First-principles data

RPBE ΔSCF on r2SCAN+rVV10 geometries run on adsorbate-free Cu(111), surface Cu atom (bonded to 9 Cu, and to O of the adsorbate; 0.1 Å above the adsorbate-free surface's top heavy atom; one of 5 alike) beside reacted Ge(OMe)4 (split into C3H9GeO3 (on Cu) and CH3O (on Cu)), coverage 1.14 per nm² (remark: its lab check passed, but had no case like this; other products may be lower) finished: binding energy of the Cu 2p3/2 photoemission line (zero at the Fermi level, calibrated using one measured line) = 932.46 eV, ΔE_B(Cu 2p3/2) relative to the substrate line = -0.35 eV